Simulation summary

crystal  symmetry  system  method  remark  result
CH3CH2CH2CH2(a) → CH3CH2CH2CH(a) + H(a) on the Mo(110) facet  -  -  r2SCAN+rVV10//rev-vdW-DF2  the same calculation in rev-vdW-DF2 missed its lab check  intrinsic activation energy of the surface step, from the adsorbed reactant 0.65 eV
otherwise hydrogen-terminated Ge(110) surface  -  band of the bend of GeH bonded to three Ge (4 modes per cell) at the reacting site after the step SiH3CH3(g) → SiH2CH3* + H* (at two bonded surface atoms (bare Ge and bare Ge)), 1.4 nm² cell  rev-vdW-DF2  not checked against measurements; the product may have lower forms  IR intensity per cell with the field normal to the surface 3.4 km/mol
β-Si3N4(0001) with 6.0 F and 6.0 NH per nm²  -  C atom (in CH3; bonded to 3 H, and to Si of the surface) of reacted AlMe3 (split into C2H6AlF (with F from the slab, with no bond to the surface) and CH3 (on Si)), coverage 0.67 per nm²  r2SCAN ΔSCF on r2SCAN+rVV10 geometries  not checked against measurements; other products may be lower  C 1s core-level shift with respect to C bound to 3 H and Al in gaseous TMA 0.36 eV; initial-state contribution to the C 1s core-level shift relative to C bonded to 3 H and Al in gas-phase AlMe3 1.68 eV; final-state (screening) part of the C 1s shift (relative to C bonded to 3 H and Al in gaseous AlMe3) -1.32 eV
interstitial H near the interface of SiO2 on Si0.75Ge0.25(001) strained to Si  -  2.0 Å into the amorphous SiO2 from interface 2, bonded to 1 O at charge +1, bonded to 1 H at charge -1  HISS  one site in one model; shallow levels aren't counted; the defect moves or rebonds away from this site; its depth differs with its charge  most stable defect charge state with the Fermi energy at the valence-band maximum of Si0.75Ge0.25 1 e; lowest-energy charge state with the Fermi level at the Si0.75Ge0.25 CBM -1 e
InGaZnO4 (amorphous, quench rate = 270 K/ps)  -  mean spectrum of 32 random O atoms, defect-free, 1 eV broadening, energy scale calibrated to ZnO's measured peak  LAK with a full core hole on r2SCAN geometries  such values missed their lab check; a learned potential made the glass  O K-edge absorption onset at a cross section of 0.25 Mb 531.77 eV; O K-edge absorption centroid position in the 528–548 eV window 538.42 eV; oxygen K-shell absorption peak energy E_p (only peak) 534.2 eV
gas-phase reaction BHCl2 → BCl2 + H  -  -  PBE0-D3(BJ)  not checked against measurements  molar reaction enthalpy at 298 K 419.9 kJ mol⁻¹; Δ_rS(298 K, 1 bar) 117 J/(mol K)
CCN* → CN* + C* on Si-terminated NiSi2(111)  -  -  RPBE//rev-vdW-DF2  -  intrinsic activation energy of the surface step, from the adsorbed reactant 1.82 eV
Ti2AlC  #194  vacancy-mediated ruthenium diffusion, on Al's site, paired with a vacancy of Al  r2SCAN  this method missed its lab check; a lower path may be missing; diffusion in real samples may be far faster  equilibrium-vacancy diffusion activation energy with μ_Al set to bulk Al 3.64 eV